At the r2SCAN+rVV10//rev-vdW-DF2 level, the splitting of surface-bound AlI into adsorbed aluminum and iodine atoms on Mo(321) (remark: the same calculation in rev-vdW-DF2 missed its lab check) shows a forward activation barrier from the adsorbed reactant of 0.09 eV and a transition-state energy referenced to the vapor-phase reactant of -4.60 eV.
According to HSE06 ΔSCF on r2SCAN geometries, a defect pair of a hydrogen interstitial defect and a hydrogen interstitial defect in silicon (Si) (charge 0, atom: Si with 4 Si at 2.35 to 2.39 Å, 2.2 Å from the defect) (remark: such values missed their lab check; one k-point can split like atoms by about 0.3 eV; the frozen core may make Si's shifts 10 to 20% too large) has an EB(Si 2p) − EB(Si 2p, perfect crystal) of 0.06 eV.
According to scalar-relativistic LDA, a free pair of neutral zinc and xenon atoms (lowest electronic state found, relative to the separated-atom limit) (remark: not checked against measurements) has a V(r = 0.3 Å) of 9685.9 eV, a V(r = 0.35 Å) of 6521.8 eV, a V(r = 0.4 Å) of 4591.2 eV, a V(r = 0.45 Å) of 3237.0 eV, a V(r = 0.5 Å) of 2318.8 eV and a V(r = 0.6 Å) of 1284.5 eV.
At the HSE06-D3(BJ)//r2SCAN+rVV10 with a ωB97M-V cluster correction level, the etch step (*Si)3CH + H2O(g) → (*Si)3C(OH) + H2(g) (H2O replacing H) on H-terminated 4H-SiC(0001̄) (one H per surface C atom) (simulation cell of 0.98 nm²) (remark: not checked against measurements; on the hexagonally stacked one of this polytype's two terraces) shows a pre-reaction adsorption energy (negative = favorable) of -0.15 eV, a ΔE_rxn with reactants and products at infinite separation of 1.51 eV, a relative energy of the adsorbed product state (separated reactants = 0) of 1.45 eV and an energy required to desorb the volatile reaction product of 0.06 eV.